ωB97M-V//r²SCAN+rVV10 predicts that the reaction WCl4* + H2 → WHCl3* + HCl on amorphous HfO2 substrate with 6.7 OH sites per square nanometer bearing the surface-bound WCl4 and Cl fragments of a dissociated WCl5 molecule (1.19 nm² supercell) (remark: not checked against measurements; one patch of a glass that a learned potential made) has an activation barrier (from the adsorbed state) of 1.43 eV, a transition-state energy (relative to the separated reactants) of 1.36 eV, a reaction energy (from the separated reactants to the adsorbed products) of 0.91 eV, a reaction energy (from the separated reactants to the separated products) of 1.31 eV and a desorption energy of the gaseous product of 0.39 eV.

optB88-vdW//r²SCAN+rVV10 gives the reaction O-H* + Hf(MeCp)2Me(OMe) → O-Hf(MeCp)2Me* + MeOH (Hf(MeCp)2Me(OMe) = methoxo(methyl)bis(methylcyclopentadienyl)hafnium) on TiN(111) + 1 ML O (next-layer N sites) + 1/3 ML H (on O) (1.62 nm² supercell) (remark: not checked against measurements) a reaction energy (from the separated reactants to the adsorbed products) of -0.70 eV, a reaction energy (from the separated reactants to the separated products) of 0.12 eV, a reaction energy (from the separated reactants to the separated products, with the surface annealed) of -0.09 eV and a desorption energy of the gaseous product of 0.82 eV.

transition-state theory on rev-vdW-DF2//r²SCAN+rVV10 gives the reaction Hf(MeCp)2Me2 → Hf(MeCp)Me2* + MeCp* (Hf(MeCp)2Me2 = dimethylbis(methylcyclopentadienyl)hafnium) at a full inhibitor layer of aniline (bound by aniline → C6H6N* + ½ H2; 1.9 per nm²) on bare Ru(0001) surface (1.57 nm² surface unit cell, gas-phase pressure of 10 Pa) (remark: not checked against measurements; from a constrained structure, not a true saddle; other bonds change too; with estimated vibrations) a log10 of the rate constant of the reaction from the adsorbed state in s⁻¹ (250 °C) of 0.8.

transition-state theory on r²SCAN+rVV10 gives the reaction RuCp2 → Ru(C5H5)* + C5H5* (opening one of the surface's Si-O bonds; RuCp2 = bis(cyclopentadienyl)ruthenium) on non-crystalline SiO2 with an areal fluorine density of 4.1 atoms nm⁻² (1.45 nm² surface unit cell, gas-phase pressure of 10 Pa) (remark: this method missed its lab check on sticking probabilities; one patch of a glass that a learned potential made; the slab has a lower form) a Arrhenius activation energy of the reaction from the adsorbed state (250 °C) of 3.39 eV, a log10 of the prefactor of the reaction from the adsorbed state in s⁻¹ (250 °C) of 12.6, a log10 of the rate constant of the reaction from the adsorbed state in s⁻¹ (250 °C) of -20.1, a log10 of the reverse rate constant in s⁻¹ (250 °C) of 11.2 and a log10 of the forward rate per site in s⁻¹, ignoring the reverse reaction (250 °C) of -27.2.

optB88-vdW//r²SCAN+rVV10 predicts that the reaction [C4H9S]* + Hf(MeCp)2Me2 → Me* + [C4H9S]Hf(MeCp)2Me (Hf(MeCp)2Me2 = dimethylbis(methylcyclopentadienyl)hafnium) at a full inhibitor layer of butanethiol (bound by BuSH → C4H9S* + ½ H2; 6.1 per nm²) on bare Cu(111) surface (1.48 nm² supercell) (remark: not checked against measurements; a structure isn't fully relaxed; a surface atom is drawn up, over an unknown barrier; an inhibitor lifts off the surface, over an unknown barrier; from a constrained structure, not a true saddle; its electronic state is in doubt) has a transition-state energy (relative to the separated reactants) of 2.71 eV and an activation barrier (from the adsorbed state) of 3.39 eV.

HSE06-D3(BJ)//r²SCAN+rVV10 with a ωB97M-V cluster correction gives the reaction WF5* + H2 → WHF4* + HF on a-Si3N4 (4.3 NH2/nm², 4.3 NH/nm²) after the reaction N-H* + WF6 → N-WF5* + HF (1.16 nm² supercell) (remark: not checked against measurements; its edge-sharing tetrahedra may be unusually reactive; one patch of a glass that a learned potential made; the precursor's own reaction is doubtful; the slab has a lower form) a transition-state energy (relative to the separated reactants) of 0.99 eV, a reaction energy (from the separated reactants to the adsorbed products) of 0.68 eV and a desorption energy of the gaseous product of 0.62 eV.

transition-state theory on optB88-vdW//r²SCAN+rVV10 gives the reaction Hf(OiPr)4 → Hf(OiPr)3* + OiPr* (Hf(OiPr)4 = tetraisopropoxohafnium) at a full inhibitor layer of butanethiol (bound by BuSH → C4H9S* + ½ H2; 6.1 per nm²) on bare W(110) surface (1.48 nm² surface unit cell, gas-phase pressure of 10 Pa) (remark: not checked against measurements; a structure isn't fully relaxed; from a constrained structure, not a true saddle; with estimated vibrations) a log10 of the rate constant of the reaction from the adsorbed state in s⁻¹ (250 °C) of -77.3.